{"formula": "Mn3Pt", "sg": "P63/mmc", "case": "(0001) surface, 8.0 Å film", "xc": "DFT (PBEsol)", "remark": "doubtful", "density of electronic states g(E) within roughly 0.2 eV on either side of the Fermi level [states/eV per atom]": 0.764}
{"formula": "lautite (CuAsS)", "case": "(010) surface plane, 3.8 Å film", "xc": "DFT-LDA", "density of electronic states g(E) within roughly 0.2 eV on either side of the Fermi level [states/eV per atom]": 0.176}
{"formula": "Ba(111) surface", "sg": "Fm-3m", "case": "7.1 Å film", "xc": "MS2", "density of electronic states g(E) within roughly 0.2 eV on either side of the Fermi level [states/eV per atom]": 2.143}
{"formula": "BaSi(100) surface", "sg": "Cmcm", "case": "7.4 Å film", "xc": "DFT (r2SCAN)", "density of electronic states g(E) within roughly 0.2 eV on either side of the Fermi level [states/eV per atom]": 0.751}
{"formula": "L12 PdCu3", "sg": "Pm-3m", "xc": "DFT (PBE)", "density of electronic states g(E) within roughly 0.2 eV on either side of the Fermi level [states/eV per atom]": 0.374, "Fermi-surface average of v_F [10⁵ m/s]": 6.996}
{"formula": "β-MoB2(11-20) surface", "case": "6.0 Å film", "xc": "DFT (PBEsol)", "density of electronic states g(E) within roughly 0.2 eV on either side of the Fermi level [states/eV per atom]": 0.455}
{"formula": "MnCu5", "sg": "P2/m", "case": "(001) surface, 12.7 Å film", "xc": "DFT (PBE)", "density of electronic states g(E) within roughly 0.2 eV on either side of the Fermi level [states/eV per atom]": 0.450, "electron spin polarization in an energy window around E_F [%]": -26.15, "maximum spin magnetic moment on a single atom [μB]": 3.322}
{"formula": "Nb3MoCN2(100) surface", "sg": "I4mm", "case": "4.4 Å film", "xc": "DFT (PBEsol)", "density of electronic states g(E) within roughly 0.2 eV on either side of the Fermi level [states/eV per atom]": 0.551}
{"formula": "FeB-type ZrGe(100) surface", "case": "7.0 Å film", "xc": "DFT (PBEsol)", "density of electronic states g(E) within roughly 0.2 eV on either side of the Fermi level [states/eV per atom]": 0.532}
{"formula": "CoTi(110) surface", "sg": "Pm-3m", "case": "8.3 Å film", "xc": "DFT (PBE)", "remark": "doubtful", "density of electronic states g(E) within roughly 0.2 eV on either side of the Fermi level [states/eV per atom]": 0.859}
{"formula": "HfWN2", "sg": "P-6m2", "xc": "DFT (PBEsol)", "density of electronic states g(E) within roughly 0.2 eV on either side of the Fermi level [states/eV per atom]": 0.165, "Fermi-surface average of v_F [10⁵ m/s]": 2.624}
{"formula": "L11 NiCu(10-10) surface", "sg": "R-3m", "case": "5.0 Å film", "xc": "DFT (PBEsol)", "density of electronic states g(E) within roughly 0.2 eV on either side of the Fermi level [states/eV per atom]": 1.115, "electron spin polarization in an energy window around E_F [%]": -52.11}